Calculated properties

YMo6Se8 (space group R-3), P substituting for Se (next to 3 Mo and 1 Y), 1 in 16 / GFN1-xTB (tight binding) / density of states within about 0.4 eV of the Fermi level 0.841 states/eV per atom
TiPdZnAl (space group F-43m), Pd_Zn^{0}, 32-atom host supercell / SCAN+rVV10 / density of states within about 0.4 eV of the Fermi level 0.446 states/eV per atom
MoP2 (molybdenum diphosphide) (space group Cmc21) / r²SCAN / density of states within about 0.4 eV of the Fermi level 0.167 states/eV per atom
Ni7Si (space group Fm-3m) / r²SCAN-L / density of states within about 0.4 eV of the Fermi level 1.082 states/eV per atom / spin polarisation near the Fermi level -48.99 % / largest spin moment on one atom 0.641 μB
Sr5Pd2Ag (space group Fmmm), V_Sr^{0} (3-fold site), 32-atom host supercell / GGA-PBEsol (remark: doubtful: it relaxed to a cell whose proportions differ from the given one's by over 8%) / density of states within about 0.4 eV of the Fermi level 0.608 states/eV per atom
CaNb6Sn6 (space group P6/mmm), In_Sn (site 1 of 3), 1 in every 12 substituted / rVV10 / density of states within about 0.4 eV of the Fermi level 0.594 states/eV per atom
Sr2PtPd3Ga4 (space group P-4m2), Si_Ga (site 1 of 3), 1 in every 16 substituted / r²SCAN+SOC / density of states within about 0.4 eV of the Fermi level 0.479 states/eV per atom
La3Pt2Si4 (space group C2/m), neutral Si interstitial, 27-atom cell / AM05 / density of states within about 0.4 eV of the Fermi level 0.559 states/eV per atom
LaY2AlC (space group P2/m) / r²SCAN / density of states within about 0.4 eV of the Fermi level 0.464 states/eV per atom
Hg2PoTe (space group P4/mmm), Ag_Po, 1 in every 8 substituted / r²SCAN / density of states within about 0.4 eV of the Fermi level 0.498 states/eV per atom
Ni2PO5 (space group Fddd), S_P, 1 in every 4 substituted / r²SCAN / density of states within about 0.4 eV of the Fermi level 0.186 states/eV per atom / net spin moment of the cell 0.001 μB / largest spin moment on one atom 1.516 μB
Y3Zn (space group P4/mmm), O_i^{0}, 32-atom host supercell / HSE / density of states within about 0.4 eV of the Fermi level 0.901 states/eV per atom